Simulation summary

Crystal & Space group & Case & Method & Remark & Result \\
\hline
an N dangling bond (backed by two Si) with added F near the interface of Si3N4 on Si(001) & - & 4.4 Å into the amorphous Si3N4 from interface 1 & HSE06 & one site in one model; the site was built around H, so may be tight; a lower structure may be missing; not checked against measurements & ΔE$_{pass}$ (molecular F$_2$ reference, E$_F$ at Si midgap, negative if exothermic) -0.82 eV; energy of passivation by HF with elimination of 1/2 H$_2$ (E$_F$ midway between the Si VBM and CBM, negative if exothermic) 2.09 eV \\
Si(100)-(2×1):F with F–Si–Si–F dimers & - & surface Si atom (bonded to F and 2 Si, and to C of the adsorbate; 1.4 Å below the adsorbate-free surface's top heavy atom) beside reacted hexafluorobutadiene (split into C4F5 (on Si) and F (on Si)), areal coverage of 0.85 per square nanometer & HSE06 ΔSCF on r2SCAN+rVV10 geometries & its lab check passed, but had no case like this; other products may be lower & Si 2p3/2 binding energy (referenced to the vacuum level of the adsorbate-free surface, calibrated to one measured line) 107.27 eV; silicon 2p3/2 core-electron binding energy shift (ΔCEBE) from the same level in the substrate 1.55 eV \\
elemental ruthenium & P6$_3$/mmc & Cu-Cl pair (Cu on Ru's site and Cl off-centre on a vacant Ru site), 2.81 Å pair in a 96-site cell, parent sites 2.71 Å apart, 1 host atom common to both first shells, Cl–Ru coordination number 3 & r2SCAN & - & nearest Cl–Ru separation 2.31 Å; distance of the chlorine atom from its nominal lattice position 0.53 Å \\
low quartz (silicon(IV) oxide) & - & Na at an interstitial site complexed with N substituting for O, -1 charge state, S = 1/2, symmetry close to C1 & r2SCAN on HSE06 geometries & this charge is never the stable one & total nitrogen spin population 0.00 electrons; total sodium spin population 0.12 electrons; total oxygen spin population 0.40 electrons; total silicon spin population 0.47 electrons \\
a 5-atom Au cluster on β-Si3N4(10-10) with 4.5 NH2 and 4.5 NH per nm² & - & lowest heaped or upright form & r2SCAN+rVV10 & - & shortest Au-Au distance in the cluster 2.62 Å; nearest-neighbour distance to surface N 2.19 Å; Q$_{Bader}$ of the cluster -0.34 e; Hirshfeld-partitioned net spin moment on the supported cluster 0.8 μ_B; E$_{adh}$ (vs. isolated cluster at its as-adsorbed geometry, positive if bound) 4.10 eV \\
Bi$_3$SbTe$_6$ & R$\bar{3}$m & Ru at an interstitial site, atomically ordered alloy & r2SCAN+rVV10 with HSE06 band edges & a lower state may be missing; a charge may not be stable; such peaks were too low in GaN; this method missed its lab check on levels & emission maximum assuming radiative hole capture by a center of charge +1 0.29 eV \\
Si diffusion along the coincidence interface between Mo (110) and the Ti-terminated (111) face of TiN & - & 14:13 coincidence cell, rotation angle 0.8°, TiN strained by 0.2% and -2.7% & PBEsol & the same calculation in r2SCAN missed its lab check; an idealized interface & relative stability of substitutional Si (energy above the lowest-energy Si state there) 0.00 eV; energy of the Si_Mo–V_Mo pair relative to the most stable Si state there 2.61 eV; excess energy of interstitial or interstitialcy Si over the most favorable Si state there 2.64 eV \\
Si3≡Si• dangling bond near the HfO$_2$/Si(001) interface & - & 0.7 Å into the Si from interface 2, the lower (001) face of Si against HfO2, total charge 0, reaction: Si• + H2S → Si-SH + H & r2SCAN & one path at one site in one model; a route with other bond changes is lower; the released atom ends up bonded, not free; not checked against measurements & backward barrier 0.97 eV \\
wurtzite aluminium nitride & - & C substituting for N complexed with B substituting for Al, charge 0, C1 but nearly Cs symmetry, atom: the defect's B, with 1 C and 3 N as neighbours & PBEsol at r2SCAN's lattice & - & highest local vibrational mode (LVM) frequency with only this atom allowed to move 753 cm-1 \\
cleavage of the Si–N bond of the silicon nitride cluster model SiF$_3$-N(SiH$_3$)$_2$ by HF in aqueous solution & - & explicit solvation by 4 further H2O, 1 mol dm⁻³ etchant, by an associative mechanism & ωB97M-V/C-PCM//B3LYP-D4 & this method missed its lab check; the change with temperature is unreliable; rough, as its top isn't a saddle; ωB97M-V's Si-N barriers are far below those from measured etch rates & log10 of the reaction rate per bond in 1/s from the Eyring equation at 80 °C with 1 M etchant 5.0 \\
antipolar orthorhombic (Pbca) Hf$_{0.5}$Zr$_{0.5}$O$_2$ co-doped with 6.25 cat.% Mg and 12.5 cat.% Ta & - & fully relaxed, single Hf$_{13}$Zr$_{13}$Ta$_4$Mg$_2$O$_{64}$ SQS & r2SCAN+rVV10 & - & effective coordination number around Ta 6.6; average bond length l$_{av}$ of Ta 2.044 Å; effective coordination number around Hf 6.8; average bond length l$_{av}$ of Hf 2.131 Å; effective coordination number around Zr 6.7; average bond length l$_{av}$ of Zr 2.141 Å \\
Al$_2$SbAs & P$\bar{4}$m2 & Ge substituting for Al, atomically ordered alloy, each species in equilibrium with its pure elemental phase & rev-vdW-DF2 with HSE06 band edges & not checked against measurements & formation energy (E$_F$ = E$_g$/2) 1.03 eV; defect charge state q (E$_F$ at midgap) 1 e \\